Computed values

Sc-doped wurtzite AlN with Sc on 41.7% of cation sites, (0001) epitaxial film, biaxial strain of -2%, alloy modelled by one Al28Sc20N48 SQS, spatially uniform P reversal passing through hexagonal BN-like layers
functional: HSE06 on r²SCAN+rVV10 geometries
calculated E_gap (at the transition state): 2.31 eV

exchange equilibrium [WO2F2(OH)2]^2- + HF <=> [WO2F3(OH)]^2- + H2O in aqueous medium
functional: ωB97M-V/SMD//B3LYP-D4 with 12 explicit outer waters
remark: not checked against measurements, and ωB97M-V/SMD's mean absolute error on binding constants is 1.8 log units; a structure keeps a stray imaginary mode
log_10 K (25 °C): 2.4
standard Gibbs free energy change for the reaction at 25 °C: -14.0 kJ/mol

clean NiSi(010) slab (Miller indices referred to the Pnma cell with b shortest), surface Ni atom (bonded to H and 5 Si, and to Al of the adsorbate; 0.2 Å above the adsorbate-free surface's top heavy atom) beside intact adsorbed AlH3(NMe3), adsorbed at an areal density of 0.89/nm²
functional: r²SCAN ΔSCF on r²SCAN+rVV10 geometries
remark: its lab check passed, but had no case like this; the thin slab distorts; the surface is metastable, as it has a lower form; at best metastable, as a reacted form is lower
Ni 2p3/2 core-level shift with respect to the substrate line: -0.55 eV
initial-state Ni 2p3/2 chemical shift referenced to the substrate signal: -0.35 eV
final-state relaxation term in BE(Ni 2p3/2) − BE(substrate Ni 2p3/2): -0.20 eV

freestanding (10-10)-oriented film of wurtzite ZnO (P63mc, 6 cation layers thick), (2×1) cell, 1 H2O(ads)/34 Å² on each side
functional: r²SCAN+rVV10
remark: this method missed its lab check
surface energy σ (mean of both faces, relative to the crystal and free H2O at 0 K): 0.64 J/m²
ΔE_ads per H2O vs. the bare slab (exothermic if negative): -1.364 eV

a-SiO2 (4.1 OH/nm²), reaction SiMe(NMe2)3 → SiC7H21N3(H)* (in which the surface's O-H bond parts, with what it took from the surface in brackets; SiMe(NMe2)3 = tris(dimethylamino)(methyl)silane), supercell area of 1.45 nm²
functional: HSE06-D3(BJ)//r²SCAN+rVV10
remark: not checked against measurements; one patch of a glass that a learned potential made; the reference surface relaxed to a lower form; the slab has a lower form
reaction energy from the separated reactants to the adsorbed products: -1.50 eV

peroxo species hosting self-trapped holes (charge state +2) in amorphous InGaZnO4 from a 3 K/ps quench, on atoms within a few Å of an O site at the top of the valence band, originally bonded to Ga at 1.82 Å, Zn at 1.98 Å, Zn at 2.02 Å, Zn at 2.11 Å, Fermi level at the conduction band minimum, against the perfect film
functional: DD-PBE0
remark: a learned potential made the glass; not checked against measurements, and a related check on crystals missed; one site in one model
formation energy at charge +2: 4.12 eV

CH3Br adsorbed on Al-terminated γ-TiAl(110)
functional: rev-vdW-DF2
shortest Br-Al distance (adsorbate Br, surface Al): 2.91 Å
C–H bond length in the adsorbate: 1.09 Å
C–Br bond length in the adsorbate: 1.97 Å

fcc Ir Σ9 (111)/(-1-15) [1-10] asymmetric tilt GB
functional: PBEsol
remark: not checked against measurements
separation energy: 4.45 J/m²

clean ruthenium (0001) surface, tetrakis(tert-butoxo)hafnium adsorbed on a full inhibitor layer of butylphosphonic acid (bound by BuPO3H2 → PC4H10O3* + ½ H2; 5.7 per nm²), less one molecule per cell,, supercell area of 1.57 nm²
functional: transition-state theory on optB88-vdW//r²SCAN+rVV10
remark: not checked against measurements; the reference layer relaxed to a lower form; with estimated vibrations
base-10 logarithm of the rate constant for desorption of the intact molecule in s⁻¹ at 150 °C: 7.8
base-10 logarithm of the rate constant for desorption of the intact molecule in s⁻¹ at 250 °C: 10.3
base-10 logarithm of the rate constant for desorption of the intact molecule in s⁻¹ at 350 °C: 12.0

CH4/Mo3Si(110) (Si-terminated)
functional: rev-vdW-DF2
remark: this method missed its lab check on binding energies
ΔG_ads (harmonic approximation, 200 °C, 10 Pa): 0.64 eV
ΔG_ads (harmonic approximation, 300 °C, 10 Pa): 0.79 eV
ΔG_ads (harmonic approximation, 400 °C, 10 Pa): 0.94 eV

gaseous Sn(OtBu), name: (tert-butoxo)tin
functional: ωB97X-D3(BJ)
zero-point vibrational energy: 3.418 eV

amorphous indium gallium zinc oxide with an atomic ratio of In:Ga:Zn = 3:1:2, In atom (bonded to 6 O; 3.31 Å from the defect) at interstitial H (charge -1; as a hydroxyl; nearest metals Zn at 2.4 Å, Zn at 2.4 Å, Zn at 2.5 Å, In at 2.8 Å and In at 2.9 Å)
functional: r2SCAN
remark: not checked against measurements; a learned potential made the glass; metals trap two of the electrons, and in HSE06 such forms are almost never as stable as charge +1; without the cell's charged background, about 0.2 eV higher per unit of positive charge; with the core hole its sign may differ
initial-state In 1s binding energy relative to the average for indium in the defect-free film: -0.25 eV
initial-state indium 1s core-electron binding energy minus that of the same atom without the defect: -0.41 eV